First-principles data

HF-modified H:Si0.5Ge0.5(100)-(2×1) (1.6 added HF/nm², originally one H per dimer atom), recoil ejection of GeH2 from the surface, kick along the outward normal to the group GeH2 as a whole, which has 1 Ge-Ge and 1 Ge-Si bonds to the surface and whose Ge lies 1.34 Å below the highest atom, 1.22 nm² cell at 0 K, one trajectory after a recoil of 5.498 eV by r2SCAN molecular dynamics -> kinetic energy of GeH2 along the surface normal at t = 14.8 fs 4.64 eV, kinetic energy of GeH2 along the surface normal at t = 29.8 fs 3.19 eV, kinetic energy of GeH2 along the surface normal at t = 49.3 fs 1.69 eV, kinetic energy of GeH2 along the surface normal at t = 80.8 fs 0.61 eV, kinetic energy of GeH2 along the surface normal at t = 131.8 fs 0.26 eV